First-principles data

crystal; symmetry; system; functional; remark; result
Hf atom dissolved interstitially in amorphous Ru₅₀Zr₅₀; -; relaxed from the largest voids, mean over sites; r2SCAN; "this method missed its lab check; a learned potential made the glass; other atoms move most in some hops; single hops understate the barrier to diffusion"; activation energy of the lowest-barrier elementary jump 1.23 eV
Ge(100)-p(2×2) (clean, buckled dimers); -; band of the Mo-O stretch of O bonded to Mo (one mode per cell) at the reacting site after the step MoO2Cl* → MoO2* + Cl* (earlier: MoO2Cl2 dissociates at its bond to Cl), 1.3 nm² cell; PBEsol; the product may have lower forms; mean bond distance of the stretching bonds 1.693 angstrom
an extra La atom in amorphous SrTiO3; -; Fermi level at mid-gap; r2SCAN+rVV10 on r2SCAN geometries; "not checked against measurements; a learned potential made the glass"; most stable charge state 3 e
reaction TiCpCl3* → TiCl3* + (Cp)* on Si-terminated C54-TiSi2(111) precovered with 3.7 N(CH3)2 per nm²; -; 1.36 nm² cell; harmonic transition-state theory on r2SCAN+rVV10//rev-vdW-DF2; "the same calculation in rev-vdW-DF2 missed its lab check on clean surfaces' barriers; the surface itself rearranges; the layer rearranges into a higher form than its reference, and a lower one may exist; a lower path may have been missed; only an estimate, as no saddle converged; may be too fast, as any rise to the separated fragments isn't counted"; "log10 of the forward rate coefficient in s⁻¹ at 200 °C -24.4; log10 of the forward rate coefficient in s⁻¹ at 300 °C -17.9; log10 of the forward rate coefficient in s⁻¹ at 400 °C -13.3; log10 of the reactive uptake coefficient at 300 °C, excluding site blocking by the layer -28.8"
amorphous Ga-Zn oxide (Ga:Zn = 5:1); -; O atom (bonded to 3 Ga and 1 Zn at 1.96 to 2.08 Å), defect-free, quenched sample 3; r2SCAN with semicore states; "such values missed their lab check; a learned potential made the glass"; ¹⁷O C_Q 1.89 MHz
N vacancy with added H and F near the interface of Si3N4 on the polar faces of GaN; -; 1.4 Å into the GaN from interface 1, the Ga face, (0001), of GaN against Si3N4; TASK; "one site in one model; the same calculation in HSE06 missed its lab check"; +3/+1 trap level above the GaN valence band edge 1.74 eV
amorphous multicomponent oxide with In, Ga and Zn cations in a mole ratio of 2:1:3; -; "O atom (bonded to 2 In and 2 Zn; 2.90 Å from the defect) at interstitial H (charge +1; as a hydroxyl; nearest metals In at 2.5 Å, Zn at 2.6 Å, In at 2.6 Å, Zn at 2.7 Å and Zn at 2.8 Å)"; HSE06 on r2SCAN geometries; "such values missed their lab check; a learned potential made the glass"; ¹⁷O C_Q 2.59 MHz
RuO₂; No. 136; F bound to the Ru vacancy, F next to 2 Ru and 2 O, host O displaced off the lattice sites, including the vacancy's formation, F taken from HF with release of H2, removed Ru referred to the pure element; r2SCAN; "not checked against measurements; run without spin, though r2SCAN would give the crystal moments"; "solution energy E_sol excluding zero-point energy 6.22 eV; zero-point-corrected energy of solution ΔE_sol 6.17 eV"
O vacancy with 2 N in place of 2 O beside it near the interface of Al2SiO5 on GaN(0001); -; 0.8 Å into the amorphous Al2SiO5 from interface 1, the Ga face, (0001), of GaN against Al2SiO5; HSE06; "one site in one model; involves a charge at which two N have bonded as N2 or its anion; the defect moves or rebonds away from this site; this method missed its lab check"; isotropic hyperfine coupling constant A_iso of the 14N nucleus with the most spin density, charge state +3 31.0 MHz
amorphous gallium zinc oxide with an atomic Ga:Zn ratio of 2:1; -; "O atom (bonded to 2 Ga and 1 Zn; to 2 Ga without the defect; 3.54 Å from the defect) at an O vacancy (charge +2; the missing O was bonded to 2 Ga and 1 Zn; nearest metals Ga at 1.9 Å, Ga at 2.2 Å, Zn at 2.5 Å, Ga at 3.4 Å and Ga at 3.5 Å)"; r2SCAN; "such values missed their lab check; a learned potential made the glass"; "¹⁷O C_Q 5.63 MHz; electric-field-gradient (EFG) asymmetry η 0.41"
OH-terminated amorphous Al₂O₃ (7.2 OH nm⁻²); -; "N atom (in C8H25N4Zr; bonded to H, 2 C and Zr) of reacted Zr(NMe2)4 (turned into C8H25N4Zr (with H from the slab, on O)), coverage 0.45 per nm²"; r2SCAN+rVV10; "one small patch, and a learned potential made the glass; the surface is metastable, as it has a lower form; other products may be lower"; "r(N-H) 1.02 angstrom; shortest N–C bond 1.46 angstrom; largest bonded N–C distance 1.47 angstrom; r(N-Zr) 2.58 angstrom; height relative to the topmost heavy atom of the surface before adsorption 0.5 angstrom"
ordered Ga₀.₂₅Al₀.₇₅P; No. 215; Ca_Al, an ordered alloy; HSE06; "not converged with the cell's size; not checked against measurements"; "(0/-1) thermodynamic transition level above the valence band edge 0.43 eV; (0/-1) thermodynamic transition level below the conduction band edge 1.88 eV"
Ta₂C; No. 164; Sn_C; RPBE on r2SCAN geometries; not checked against measurements; defect formation energy of dissolved Sn, carbon chemical potential from diamond, Sn from its bulk 9.23 eV
bilayer of H-MoSTe (S-Mo-Te from the bottom) in AbA CaC stacking; -; sites lettered from the bottom, anions in capitals; rev-vdW-DF2; "not checked against measurements; rough, as the gap is nearly or fully closed"; "valence band edge Ev relative to the vacuum above the top surface -3.539 eV; E_CBM − E_vac (top side) -3.532 eV"
α-quartz SiO2; P3221; Al on Si's site next to interstitial Na, charge +1, spin 1/2, about C1 symmetry, nucleus: O with 1 Si at 1.61 Å and 1 Al at 1.72 Å, 2.52 Å from the atom with the most spin; r2SCAN on HSE06 geometries; HSE06, which gave the structure, may spread the hole too far; "e²qQ/h for ¹⁷O 4.65 MHz; spin density integrated over the atom's Voronoi cell 0.265 electrons"
a-Si₃N₄ with F and NH (rearranged) plus 1.7 adsorbed HF per nm²; -; 1.16 nm² cell; r2SCAN+rVV10; "a rebuilt layer, which a real surface needn't reach; one patch of a glass that a learned potential made"; "E_VBM − E_vac for the upper half of the slab -6.27 eV; LUMO level of the upper half of the slab relative to vacuum -1.76 eV"